| Crystal | Symmetry | System | measured | Method | Remark | IP [eV] |
|---|---|---|---|---|---|---|
| Sn3SiS8 | - | neutral Si-on-Sn antisite (site 1 of 2) in a sheet, 24-atom cell | - | rev-vdW-DF2 | - | 6.99 |
| rhombohedral Bi2Se3 | - | 2D form, 2-layer | - | PBE+rVV10L | - | 5.60 |
| ZrSe3 | - | sheet | - | r2SCAN | - | 5.67 |
| rhombohedral YKS2 | R-3m, #166 | (11-20)-oriented surface, thickness t = 6.1 Å | - | SCAN | - | 4.47 |
| rhombohedral ordered Sc0.5Ga0.5N | R-3m, #166 | (10-10)-oriented surface, thickness t = 3.6 Å | - | PBE | - | 4.18 |
| orthorhombic Si2N2O | Cmc21, #36 | (010)-oriented surface, thickness t = 8.3 Å | - | PBE | - | 6.53 |
| cubic AgYCs2F6 | Fm-3m, #225 | (110)-oriented surface, thickness t = 13.3 Å | - | r2SCAN | - | 5.99 |
| rhombohedral YLaGeI2 | R3m, #160 | 2D form, 2-layer | - | LDA | doubtful: the smearing may have much effect on the result | 4.74 |
| HgTe | F-43m | (110) surface, 7.1 Å film | HgTe (F-43m): ionisation energy 5.5 eV (photoelectric threshold) | PBE | - | 4.97 |
| monoclinic ordered Zr0.5Ti0.5O2 | P21, #4 | (001)-oriented surface, thickness t = 5.1 Å | - | r2SCAN | - | 4.57 |
| monoclinic ordered Mg0.4Cd0.4Hg0.2Te0.2Se0.8 | C2, #5 | (100)-oriented surface, thickness t = 19.4 Å | - | r2SCAN | doubtful: the cells may differ in a second way, such as a distortion that only some of them made, so their differences needn't come from the stated change | 5.83 |
| GeSi5 | P3m1 | (11-20) surface, 5.9 Å film, hydrogen-capped | - | PBE0@PBE | - | 5.57 |